Computed values

AM05+U predicts that La2In2Zn2TeSe5 in No. 6 (remark: doubtful: it includes the strain energy of another functional's geometry) has a LaInZnTe3–LaInZnSe3 mixing energy (P21/m endmembers as reference) of 5.634 meV atom⁻¹.